DFT results

[WC] face-centered cubic La: N(E) within ~0.4 eV of EF = 1.679 states/eV per atom
[DFT-PBE] Fe2CoNi in Cm, no. 8, (010) surface plane, t_film = 5.0 Å: nearest-neighbor distance averaged over all atoms = 2.405 Å, height difference between the highest and lowest nuclei in the film = 3.679 Å, shortest interatomic distance = 2.379 Å
[DFT-r2SCAN] fluorite-type SrCl2 in Fm-3m, no. 225: cell parameter a = 6.997 Å; vs measured: a = 6.98 Å (C1 (fluorite or antifluorite type))
[DFT (LDA)] CrGeTe2 in Pnnm, no. 58, (001) surface plane, t_film = 8.1 Å: net spin moment = 1.0 μ_B/atom
[MACE-MPA-0 (machine-learned potential)] MgZnO2 in Ima2, no. 46, neutral O monovacancy (V_O) (next to 2 Mg and 2 Zn), 32-atom cell, chemical potentials of the pure elements: formation energy E_f = 5.3 eV
[rev-vdW-DF2] InBi in P4/nmm: N(E) within ~0.4 eV of EF = 0.385 states/eV per atom
[HSE06@PBE] BiSbSe3, two-dimensional crystal: electron affinity χ = 4.9 eV
[AM05] BiSbS3, neutral Sb monovacancy (V_Sb) in a sheet, 20-atom cell, chemical potentials of the pure elements (remark: doubtful: it includes the strain energy of another functional's geometry): formation energy E_f = 3.4 eV